{"formula": "Tl8C4Te2SeS", "sg": "R3m", "xc": "HSEsol", "calculated band gap [eV]": 0.00}